crystal & system & method & remark & oxygen-17 quadrupolar coupling C_Q [MHz] \\
\hline
InGaZnO₄ (amorphous) & O atom (bonded to 1 In, 1 Ga and 1 Zn; to 2 In and 1 Ga without the defect; 2.49 Å from the defect) at interstitial H (charge -1; as H on metal; nearest metals In at 1.8 Å, In at 1.8 Å, Ga at 2.7 Å, Ga at 3.1 Å and In at 3.2 Å) & LAK on r2SCAN geometries & such values missed their lab check; a learned potential made the glass; usually not the lowest form at this charge & 4.30 \\